DFT results

formula	symmetry	case	theory	remark	electron affinity [eV]
SrZnO2	No. 152	(10-10) slab, 16.3 Å film	MS1	-	1.94
TaSe2H	No. 160	ultrathin sheet, 3 layers	r2SCAN+D3(BJ)	doubtful	3.79